DFT results

According to DD-PBE0 on HSE06 geometries, the H-vacancy pair ($\mathrm{H_{i}}$–$\mathrm{v_{Si}}$) in α-quartz silicon(IV) oxide in P3$_{2}$21 (charge -2, spin 1/2, about C1 symmetry, nucleus: O with 2 Si at 1.60 to 1.81 Å, part of the defect, 2.49 Å from the atom with the most spin) has a ¹⁷O Fermi contact term of -18.5 MHz, an anisotropic part b of the ¹⁷O hyperfine interaction (A∥ = a$_{iso}$ + 2b) of -4.36 MHz, an oxygen-17 quadrupole coupling constant (QCC) of -6.70 MHz and a spin density integrated over the atom's Voronoi cell of 0.022 electrons.